{"formula": "NbTaBiAlO8", "sg": "P2", "xc": "DFT-r2SCAN", "mean distance from Bi to its 6 nearest neighbours [Å]": 2.298, "mean distance from Al to its 6 nearest neighbours [Å]": 1.986}